Crystal & Symmetry & System & Method & Remark & Result \\
\hline
OH-terminated α-cristobalite SiO2(101) bearing 4.9 single Si–OH groups per square nanometer & - & C atom (in C8H18MoN2; bonded to N and 3 C; one of 2 alike) of the adsorbed product of the step O-Mo(NtBu)2(NMe2)* + H → O-Mo(NtBu)2* + HNMe2 (earlier: Mo(NtBu)2(NMe2)2 binds at O-H and loses NMe2 as HNMe2), coverage 0.61 per nm² & r2SCAN on r2SCAN+rVV10 geometries & the product may have lower forms & Q_Bader of C (ground state) 0.46 e; C Bader charge (core-hole state, incl. hole charge) -0.69 e; adsorbate's uptake of Bader electrons in response to core ionisation (overstates the charge transfer) 0.12; initial-state C 1s CLS range over like atoms (max − min) 0.16 eV \\
Ru(EtCp)2 adsorbed on bare bixbyite Y2O3(111) & - & coverage 0.52 per nm², intact & rev-vdW-DF2//r2SCAN+rVV10 & not checked against measurements & adsorption energy (negative if bound) -1.17 eV \\
gas-phase dissociative ionization e⁻ + GaCl(OiPr) → GaCl⁺ + OiPr + 2 e⁻ & - & - & B2GP-PLYP-D3(BJ)//ωB97X-D3(BJ) & not checked against measurements & 0 K thermochemical limit for the reaction 11.49 eV \\
molecular O2 at an interstitial site in a-In-Ga-O (In:Ga atomic ratio 2:1) & - & charge 0, as a triplet O2 molecule, with O bonded to In at 2.60 Å, and O bonded to In at 2.54 Å & DFT (r2SCAN) & a learned potential made the glass & bond distance R_O–O 1.210 Å; highest defect-mode frequency in the harmonic, fixed-host approximation 1522 cm-1; mean Bader charge on those oxygen atoms -0.07 e \\
Al3Lu & Pm-3m & - & r2SCAN + defect scattering theory & not checked against measurements & off-stoichiometry residual resistivity coefficient per at.% Al excess, for Al-rich material with V_Lu vacancies at low defect concentration 16.7 μΩ·cm \\
a-C:H with 36 at.% H (modeled as C96H54) & - & one NO molecule, at one cell's bottleneck, in a ring of 21 C atoms, centred 1.29 Å from the nearest atom of the undisturbed glass, closest contact O to H 2.07 Å & r2SCAN on r2SCAN+rVV10 geometries & not checked against measurements; the glass is a bond-switching model; the search can miss sites where the gas takes an electron or reacts & gas permeation barrier, taken as the maximum insertion energy along the easiest path through the glass with respect to the free gas 1.18 eV; Ea for diffusion (highest transition state on the easiest route through the glass vs. the most stable site) 1.34 eV \\
the reaction MoO(OH)Br2* → MoOBr2* + OH* on Mo(321) & - & - & harmonic transition-state theory on r2SCAN+rVV10//rev-vdW-DF2 & the same calculation in rev-vdW-DF2 missed its lab check on barriers; a pose with a barely broken bond is lower; further bonds break past the saddle & base-10 logarithm of the per-site reverse rate constant in s⁻¹ at 300 °C and unit coverages 5.8 \\
step in which adsorbed H2O and adsorbed I react to give adsorbed HI and adsorbed OH on Ru(0001) & - & - & r2SCAN+rVV10//rev-vdW-DF2 & not checked against measurements & reaction energy for separately adsorbed reactants and products 2.02 eV \\
low-density non-crystalline InGaZnO4 (mass density 5.53 g/cm³) & - & O atom (bonded to 2 In, 1 Ga and 1 Zn at 1.89 to 2.23 Å), defect-free, quenched sample 2 & DFT (r2SCAN) & such values missed their lab check; a learned potential made the glass; the sign means little, as η is near 1 & ¹⁷O quadrupole coupling C_Q (eQV_zz/h) 2.28 MHz; EFG tensor asymmetry 0.93 \\
cubic iridium & #225 & defect pair of aluminum and off-center oxygen, each replacing one iridium atom,, 108-site supercell, 4.57 Å apart, on lattice sites 3.85 Å apart, sharing no host neighbours, O beside 3 Ir & RPBE on rescaled r2SCAN geometries & the same calculation in r2SCAN missed its lab check on indium's pairs in Cu and Ag; may include binding to the vacancy beside O & binding energy of the complex (positive if association is favoured) -0.143 eV \\
cubic gold & #225 & Au-site Ir at the (111) ISF, relative to its site in the bulk & RPBE on rescaled r2SCAN geometries (VASP) & not checked against measurements & relative energy of the site with local hexagonal stacking at a distance of 1.2 Å from the middle of the fault 0.083 eV; site energy at 3.6 Å from the fault center (cubic stacking) 0.039 eV; site energy at 6.0 Å from the fault center (cubic stacking) 0.006 eV \\
(10-10) 180° domain wall in wurtzite Al0.750Ga0.250N & - & the zigzag inversion boundary IDB*, one random arrangement of 216 sites & r2SCAN+rVV10 & not checked against measurements & domain wall energy per unit area 282 mJ/m²; mean barrier for sideways motion of the flat domain wall by one step 564 mJ/m² \\
process Hf(NH2)I4(a) → Hf(HI)(NH)I3(a) at the Hf/N-terminated HfN(100) surface & - & - & RPBE//rev-vdW-DF2 & this method puts whole depositions too far uphill; the program warned about an electronic state & reaction energy for separately adsorbed reactants and products 1.39 eV \\
gaseous SiH2(NCO)⁺ & - & singlet, cation of: dihydrido(isocyanato)silicon & ωB97X-D3(BJ) & - & Hirshfeld charge of the silicon atom 0.86 e; Hirshfeld charge on each H atom 0.03 e; Hirshfeld charge on the isocyanato ligand 0.09 e \\
TiO2:Ba,H (rutile, 1 Ba_Ti + 2 H_i in 8 f.u.) & - & lowest arrangement found, stress-free, space group Cm, the ideal rutile cell's axes a ≤ b & DFT (LDA) & the same calculation in r2SCAN+rVV10 missed its lab check; the rutile cell is partly reconstructed; undoped rutile TiO2 comes out much too soft & polar soft-mode frequency ωSM along a 254 cm-1; wavenumber of the soft transverse optical phonon polarised along b 83 cm-1; soft-mode frequency along the c axis 228 cm-1; relative contribution of the soft mode to the lattice dielectric constant along a 0.26; soft-mode dielectric strength normalised to the sum over all polar phonons (E ∥ b) 0.12; relative contribution of the soft mode to the lattice dielectric constant along c 0.12 \\
α-alumina & #167 & point defect Mg_{Al}, charge +1, spin 1, about C1 symmetry, nucleus: Mg with 6 O at 1.94 to 2.36 Å, part of the defect, 2.36 Å from the atom with the most spin & PBEsol on HSE06 geometries & - & ²⁵Mg nuclear quadrupole coupling constant 9.68 MHz; spin density integrated over the atom's Voronoi cell 0.006 electrons \\